Computed values

Formula & Space group & Case & Theory & Remark & Result \\
\hline
Mg$_{2}$Ag$_{3}$In(11$\bar{2}$0) surface & No. 164 & 7.0-Å-thick slab & HSE & doubtful: it includes the strain energy of another functional's geometry & surface energy 0.79 J/m² \\
TiWCu(100) surface & No. 129 & 6.3-Å-thick slab & vdW-DF & - & density of states within about 0.2 eV of the Fermi level 1.063 states/eV per atom \\
Sr$_{3}$Bi$_{2}$ & No. 167 & neutral xenon at an interstitial site, supercell of 30 atoms & r²SCAN & - & largest shift of a host atom 0.495 Å \\
Y$_{3}$Si$_{2}$ & No. 127 & neutral silicon vacancy, supercell of 30 atoms & GGA-PBEsol & - & density of states within about 0.4 eV of the Fermi level 0.869 states/eV per atom \\
ordered CdSe$_{0.125}$Te$_{0.875}$ & No. 160 & - & optB86b-vdW & doubtful: it includes the strain energy of another functional's geometry & energy of formation -0.39 eV per atom \\
Ti$_{6}$BP$_{2}$(10$\bar{1}$0) surface & No. 189 & 16.9-Å-thick slab & HSE & - & density of states within about 0.2 eV of the Fermi level 0.446 states/eV per atom \\
Ba2Cd & I4/mmm & (110) surface, 14.8 Å film & LDA & - & work function 2.73 eV \\
Mg$_{2}$SnSiP$_{4}$(100) surface & No. 82 & 11.6-Å-thick slab & N12-SX & - & calculated band gap 1.69 eV \\
T′-La$_{4}$Ni$_{3}$O$_{8}$ & - & titanium atom occupying a nickel lattice site (site 1 of 2), site fraction 1/6 & HSE & - & density of states within about 0.4 eV of the Fermi level 0.016 states/eV per atom; net spin moment of the cell 6 μB; largest spin moment on one atom 1.291 μB \\
In$_{2}$Te(100) surface & No. 63 & 4.3-Å-thick slab & HSE & - & work function 4.49 eV \\
Ca2IrPd3Ga4 & C222 & Al substituting for Ga (site 1 of 3), 1 in 12 & r²SCAN & - & density of states within about 0.4 eV of the Fermi level 0.406 states/eV per atom \\
Al$_{5}$InPAs$_{5}$ & No. 146 & - & r²SCAN & - & mean electron mass 0.32 electron masses \\